Simulation summary

beta-Ga₂O₃ (No. 12), Ti-vacancy pair (TiGa–VGa), charge 0, spin 1, on the Ga site with 4 O at a mean 1.84 Å and the Ga site with 4 O at a mean 1.84 Å, about C2h symmetry, nucleus: O with 2 Ga at 1.98 Å, with the most spin, mean of 2 alike by PBEsol on HSE06 geometries => isotropic ¹⁷O hyperfine coupling a -13.2 MHz, axial ¹⁷O hyperfine coupling b (A∥ = a + 2b) -56.8 MHz, quadrupole coupling eQVzz/h of ¹⁷O -11.4 MHz, net spin on the atom (in its Voronoi cell) 0.789 electrons
Mo(110) with 0.9 F per nm² on its terrace, etch step *MoF2 + *F → MoF3(g) (the Mo is an adatom, and takes F from the terrace), 1.12 nm² cell by r²SCAN+rVV10 (remark: not checked against measurements; the open-shell product is less sure) => overall barrier (largest rise from any state to a later one, desorption included) 4.75 eV
pseudomorphic Au film on Re(0001), film thickness of 2 monolayers by r²SCAN+rVV10 => work function 5.27 eV, shortest distance from the first layer to substrate Re 2.89 Å, Bader charge per atom of the first layer -0.14 e, magnitude of the top layer's Hirshfeld spin moment per atom 0.00 μB, top layer's d-band centre relative to the Fermi level -3.94 eV
vacant O site near the boundary between non-crystalline SiO₂ and non-crystalline InGaZnO₄, 6.4 Å into the amorphous InGaZnO4 from interface 1, total charge 0, reaction: the O vacancy + H2 → 2 H on its cations by r²SCAN+rVV10 (remark: one path at one site in one model; may include a change elsewhere in the stack; not checked against measurements) => reverse barrier 1.26 eV
InGaZnO₄ (amorphous, quench rate = 270 K/ps), In atom (with a share of the trapped electrons; neighbours O at 2.10, 2.24 and 2.25 Å; nearest metal Zn at 3.02 Å; 3.65 Å from the defect) at interstitial H (charge -1; as a hydroxyl; nearest metals Zn at 2.2 Å, Zn at 2.3 Å, In at 2.5 Å, In at 2.6 Å and In at 2.7 Å) by DFT (r2SCAN) (remark: such values missed their lab check, which had only other elements; a learned potential made the glass; metals trap two of the electrons, and in HSE06 such forms are almost never as stable as charge +1; includes a lasting rearrangement of the glass) => quadrupole coupling C_Q of ¹¹⁵In -354 MHz, field-gradient asymmetry η 0.12
heavily doped Ge (Fd-3m) with Bi substituting for 1.56% of the host atoms (6.8×10²⁰ cm⁻³), periodic dopants in the neutral charge state, undoped r2SCAN lattice vectors, spin-orbit effects omitted, bottom of the conduction band taken at L by HSE06 on r²SCAN geometries (remark: not checked against measurements) => shift on doping of the lowest level into which the conduction band edge splits -0.265 eV, spectral weight of the lowest level into which the conduction band edge splits 20 %, shift on doping of the second-lowest level into which the conduction band edge splits -0.055 eV, spectral weight of the second-lowest level into which the conduction band edge splits 74 %
wurtzite AlN alloyed with Mg and Zr at 16.7% and 16.7% of the cation sites, respectively, zero external stress, single Al₃₂Mg₈Zr₈N₄₈ SQS cell, concerted ferroelectric switching via layered hexagonal geometry by DFT (r2SCAN) (remark: not checked against measurements) => switching barrier 116.2 meV per formula unit, energy of the reversed state relative to the start, with the dopants left in place -5.7 meV per formula unit, spontaneous polarization (half the charge switched along c) 115.2 μC/cm²
silicon (001)-2x1 passivated with chlorine except at the sites involved, reaction SiF4(g) → SiF3* + F* (dissociative adsorption) at the two atoms of one dimer (bare Si and bare Si), A_cell = 2.36 nm² by HSE06-D3(BJ)//r²SCAN+rVV10 with a ωB97M-V cluster correction (remark: not checked against measurements) => adsorption energy before reaction (negative if bound) -0.37 eV, reaction energy (from the separated reactants to the product) -1.78 eV
WSF₂ + F⁺ + 2e⁻ channel in the electron ionization of gas-phase WSF₃ by B2GP-PLYP-D3(BJ)//ωB97X-D3(BJ) (remark: not checked against measurements) => thermochemical threshold energy at 0 K 22.23 eV
wurtzite AlN alloyed with Be and Zr at 16.7% and 16.7% of the cation sites, respectively, zero stress, single Al₃₂Be₈Zr₈N₄₈ SQS, monodomain state by DFT (PBEsol) (remark: not checked against measurements) => elastic constant C11 292 GPa, elastic constant C12 139 GPa, elastic constant C13 128 GPa, elastic constant C33 248 GPa, elastic constant C44 98 GPa
Rh (Fm-3m) by PBEsol + Boltzmann transport => phonon-limited resistivity at 295 K 4.10 μΩ cm, phonon-limited resistivity at 373 K 5.33 μΩ cm, phonon-limited resistivity at 673 K 9.98 μΩ cm
Cu (No. 225), substitutional Mg-F pair (both on Cu sites), 108-site supercell, 4.04 Å apart, on lattice sites 3.57 Å apart, sharing no host neighbours by DFT (r2SCAN) => change in the relaxation volume on pairing 0.8 Å³, largest displacement of a host atom 0.07 Å, Bader charge of Mg 1.53 e, shortest Mg-Cu distance 2.57 Å, displacement of Mg off the lattice site 0.01 Å, Bader charge of F -0.75 e
gas-phase ion-pair dissociation e⁻ + CH₂FCH₂ → C₂H₄⁺ + F⁻ + e⁻, parent molecule: 2-fluoroethyl radical by B2GP-PLYP-D3(BJ)//ωB97X-D3(BJ) (remark: not checked against measurements) => thermochemical threshold energy at 0 K 8.90 eV
alpha-quartz O₂Si, vacancy-H pair (Vac_{O}–Hᵢ), charge 0, spin 1/2, about C1 symmetry, nucleus: H with 1 Si at 1.45 Å, part of the defect, 2.79 Å from the atom with the most spin by hybrid DFT (HSE06) (remark: this charge is never the stable one) => principal ¹H hyperfine value (smallest in size) -0.31 MHz, principal ¹H hyperfine value (middle in size) -0.51 MHz, principal ¹H hyperfine value (largest in size) 4.14 MHz
a shorted capacitor of tetragonal (P4mm) BaTiO3 (001) between TiN(001) electrodes, 16 cation planes thick, ending in TiO2 below and BaO above, rock-salt TiN strained to fit the film, abrupt single-domain model, polarized toward the top interface by PBEsol with a finer k-mesh on r²SCAN+rVV10 geometries (remark: the same calculation in HSE06 missed its lab check; the electrode is strained by up to 6.1%; carriers spilled into the film in r2SCAN+rVV10, so barriers and fields reflect a pinned band edge, not the interface) => electron barrier (interface that the polarization points away from) -0.01 eV, electron barrier (interface that the polarization points toward) -0.15 eV, hole barrier (interface that the polarization points away from) 1.83 eV, hole barrier (interface that the polarization points toward) 1.97 eV
bare W(110), reaction [C4H7O]* + Hf(NMe2)4 → NMe2* + [C4H7O]Hf(NMe2)3* (Hf(NMe2)4 = tetrakis(dimethylamido)hafnium) at a full inhibitor layer of butanal (bound by butanal → C4H7O* + ½ H2; 4.0 per nm²), less one molecule per cell,, 1.48 nm² cell, gas at 10 Pa by transition-state theory on optB88-vdW//r²SCAN+rVV10 (remark: not checked against measurements; the product can fall back, so it assumes a further step that takes 1 s; with estimated vibrations) => log10 of the net rate per site in s⁻¹, ignoring competing reactions (150 °C) -10.4, log10 of the net rate per site in s⁻¹, ignoring competing reactions (250 °C) -10.3, log10 of the net rate per site in s⁻¹, ignoring competing reactions (350 °C) -11.7
polar Pca2₁ Hf₀.₅Zr₀.₅O₂ containing Gd on 6.25% of cation sites together with compensating O-site vacancies on 1.56% of O sites, (111) growth plane, +3% biaxial strain, disorder represented by a single quasi-random Hf₁₅Zr₁₅Gd₂O₆₃ supercell by DFT (r2SCAN) (remark: not checked against measurements) => lattice constant a 5.348 Å, lattice constant b 5.144 Å, lattice constant c 5.151 Å
H atom transfer from adsorbed COH to the Si-terminated NiSi₂(111) surface, leaving CO* by optB88-vdW//rev-vdW-DF2 (remark: the same calculation in rev-vdW-DF2 missed its lab check) => activation barrier from the adsorbed reactant 0.54 eV
β-Si3N4(0001) with 6.0 NH2 and 6.0 NH per nm², band of the scissor of NH2 bonded to Si (4 modes per cell) at the reacting site before the step N-H* + Hf(MeCp)2Me(OMe) → N-Hf(MeCp)2(OMe)* + CH4, 1.5 nm² cell by r²SCAN+rVV10 (remark: not checked against measurements) => infrared intensity (per cell, field normal to the surface) 120 km/mol
polar orthorhombic (Pca21) HfO₂ with Al on 6.25% of the cation sites and compensating vacancies on 1.56% of the O sites, with the dopants filling adjacent cation planes in turn, normal to the polar phase's b axis, σ = 0, Hf₃₀Al₂O₆₃ supercell by DFT (PBEsol) (remark: not checked against measurements) => lattice constant a 5.228 Å, lattice constant b 5.005 Å, lattice constant c 5.044 Å
gas-phase dissociation BF3(py)⁺ (in loosely held pieces) → BF2(py) + F⁺, py: pyridine by ωB97M-V//ωB97X-D3(BJ) (remark: not checked against measurements) => dissociation energy at 0 K 13.19 eV
C40 TaSi2 (P6222) by TASK (remark: not checked against measurements) => product ρλ of resistivity and mean free path (constant mean free path, along a) 19.2 ×10⁻¹⁶ Ω m², product ρλ of resistivity and mean free path (constant mean free path, along c) 20.7 ×10⁻¹⁶ Ω m², product ρλ of resistivity and mean free path (constant mean free path, averaged over directions) 19.7 ×10⁻¹⁶ Ω m²
In-Ga-Zn oxide (amorphous, 1:1:4 metal atomic ratio), H atom (of a hydroxyl; nearest O at 0.976 and 2.20 Å; its O has Zn at 2.01 Å (which has 5 O), Zn at 2.05 Å (4 O), Zn at 2.12 Å (5 O)) at an O vacancy holding two H (charge +2; as one H on metal and a hydroxyl; the missing O was bonded to 4 Zn; nearest metals Zn at 2.0 Å, Zn at 2.3 Å, Zn at 2.3 Å, Zn at 2.3 Å and Zn at 3.5 Å) by LAK on r²SCAN geometries (remark: such values missed their lab check, which had only other elements; a learned potential made the glass) => quadrupole coupling C_Q of ²H 0.267 MHz, field-gradient asymmetry η 0.04
unpassivated, adsorbate-free Si(001) surface, 2×1, reaction Si2H6(g) → Si2H5* + H* (dissociative adsorption; Si2H5 goes to the Sb atom and H to the Si atom) at the two atoms of one dimer (bare Si and bare Sb), in-plane supercell area 2.36 nm² by r²SCAN+rVV10 (remark: not checked against measurements) => adsorption energy before reaction (negative if bound) -0.63 eV, reaction energy (from the separated reactants to the product, at the best site found) -1.03 eV